Computed values

Calculations on ZrWAg (space group P4/nmm, No. 129) with HSE06 yield an E_form of 0.01 eV per atom.
Calculations on Nb4Mo3Pt (space group Pmmm, No. 47) with MACE-MPA-0 (machine-learned potential) yield an average volume per atom of 16.9 Å³ per atom.
Calculations on CsHgBiF6 (space group P312, No. 149) with PET-MAD-S 1.6 (machine-learned potential) yield a VRH shear modulus G of 4.96 GPa, a Young's modulus E in the Hill approximation of 13.84 GPa, a C11 of 39.85 GPa, a C12 of 33.68 GPa, a C13 of 15.38 GPa and a C33 of 19.35 GPa.
With MACE-MPA-0 (machine-learned potential), we obtain for AuAsTe4 (space group C2/m, No. 12) (ε_[100] = -0.75%, uniaxial) an average volume per atom of 27.3 Å³ per atom.
Calculations on InPS3 (space group C2/m, No. 12) with PET-OMAD-S+D3(BJ) (machine-learned potential) yield an average volume per atom of 19.7 Å³ per atom.
With r2SCAN, we obtain for V2S3 (space group R-3c) (at 2 GPa) (remark: without LO-TO splitting) an ω_max(Γ) of 439 cm⁻¹.
With SevenNet-0 (machine-learned potential), we obtain for Nb2Cu3 (space group Immm, No. 71) (keeping the Nb2Pd3 lattice) (remark: without LO-TO splitting) an ω_max(Γ) of 170 cm⁻¹.
With HSE06, we obtain for GaAl5PAs5 (space group P3m1, No. 156) (-1.2% biaxial strain parallel to (0001)) a theoretical band gap Eg of 2.02 eV.
With r2SCAN, we obtain for MnSc2O (space group R3m, No. 160) an E_form of -1.54 eV per atom.
Calculations on NaBeP (space group P-6m2, No. 187) with PBEsol yield an elastic-constant Debye temperature TD of 530.1 K.
With r2SCAN, we obtain for Rb3MoO3F3 (space group R3, No. 146) an average volume per atom of 19.0 Å³ per atom.
Calculations on ScLa2Y (space group I-4m2) with PBEsol (remark: doubtful) yield a ρph(300 K) in the ab plane of 143.9 uOhm cm, a phonon contribution to the c-axis resistivity at 300 K of 173.0 uOhm cm, a λep of 2.056 and a 300 K electron mean free path of 0.839 nm.
Calculations on TaRuPtCu (space group Pmmm, No. 47) with PBEsol yield a lowest zone-center optical phonon frequency (negative if imaginary) of 104.5 cm⁻¹, a λep of 0.110 and a 300 K electron mean free path of 30.26 nm.
Calculations on CsK3Te2 (space group P-4m2, No. 115) with PET-MAD-S 1.6 (machine-learned potential) yield a VRH shear modulus G of 5.47 GPa, a Young's modulus E in the Hill approximation of 14.37 GPa, a C11 of 20.71 GPa, a C12 of 9.70 GPa, a C13 of 7.90 GPa and a C33 of 22.64 GPa.
Calculations on HgTe (space group F-43m) (+1.5% biaxial strain in the (110) plane) with vdW-DF3-opt2 yield a strain energy Es of 2.790 meV per atom and a mean in-plane stress σ∥ (positive = tensile) of 0.857 GPa.
Calculations on Cs2WO2S2 (space group C2/c, No. 15) with r2SCAN yield an average volume per atom of 29.3 Å³ per atom.